{"formula": "SiO₂-covered Si(001) strained by 1.5% in biaxial compression", "case": "interstitial O (charge 0; 0.1 Å into the Si from the interface; nearest its centre are O at 0.0 Å, Si at 1.6 Å and Si at 1.6 Å) in a stack", "xc": "PBEsol on HSE06 geometries", "remark": "atoms' shifts narrowly missed their lab check; one small model of the interface", "defect-induced chemical shift of the silicon 2p binding energy (initial state, one atom, lower-valued of 2 environments at 3.3 Å from the defect centre) [eV]": -0.17, "defect-induced ΔEB(Si 2p) (initial state, one atom 3.3 Å from the defect center, higher of 2 distinct values there) [eV]": -0.06, "defect-induced O 1s XPS binding energy shift in the initial-state approximation, averaged over 2 atoms located 3.5 Å from the center of the defect [eV]": -0.07, "defect-induced initial-state Si 2p core-level shift for one atom 3.7 Å from the defect center [eV]": 0.12, "defect-induced O 1s XPS binding energy shift in the initial-state approximation, averaged over 2 atoms located 3.9 Å from the center of the defect [eV]": 0.01, "defect-induced initial-state Si 2p core-level shift for one atom 3.9 Å from the defect center [eV]": 0.04}